crystal & space group & method & modulus of rigidity [GPa] & Young's modulus E [GPa] \\
\hline
MgZr(BO$_3$)$_2$ & No. 148 & r2SCAN & 82 & 209 \\